First-principles data

gas-phase dissociative electron attachment e⁻ + SiCpF2 → SiCpF + F⁻; ωB97M-V//ωB97X-D3(BJ) (remark: not checked against measurements); thermochemical threshold energy at 0 K: 0.80 eV
the gas-phase dissociative electron attachment e⁻ + YH2(NH2) → YH(NH2) + H⁻; r2SCAN-D4//ωB97X-D3(BJ) (remark: not checked against measurements); thermochemical threshold energy at 0 K: 2.29 eV
gas-phase ion-pair formation e⁻ + IrCp(C2H4)2 → IrCp(C2H4)⁻ + C2H4⁺ + e⁻; ωB97M-V//ωB97X-D3(BJ) (remark: not checked against measurements); thermochemical threshold energy at 0 K: 11.43 eV
dissociative ionization of gaseous AlF3(C2H4) by electron impact to give AlF3 + C2H4⁺ + 2 e⁻; PBE0-D3(BJ)//ωB97X-D3(BJ) (remark: not checked against measurements); thermochemical threshold energy at 0 K: 10.94 eV
gas-phase ion-pair formation e⁻ + AlMeBr2 → AlMeBr⁺ + Br⁻ + e⁻; ωB97M-V//ωB97X-D3(BJ) (remark: not checked against measurements); thermochemical threshold energy at 0 K: 7.87 eV
gas-phase dissociative electron attachment e⁻ + AlMe(OtBu) → AlMe + OtBu⁻; CCSD(T)//ωB97X-D3(BJ) (remark: not checked against measurements); thermochemical threshold energy at 0 K: 1.58 eV
the gas-phase ion-pair formation e⁻ + GeCl2(NH2) → GeCl2⁺ + NH2⁻ + e⁻; CCSD(T)//ωB97X-D3(BJ) (remark: not checked against measurements); thermochemical threshold energy at 0 K: 11.06 eV
gas-phase dissociative ionization e⁻ + SnH3(NHMe) → SnH3 + NHMe⁺ (rearranged) + 2 e⁻; PBE0-D3(BJ)//ωB97X-D3(BJ) (remark: not checked against measurements); thermochemical threshold energy at 0 K: 8.77 eV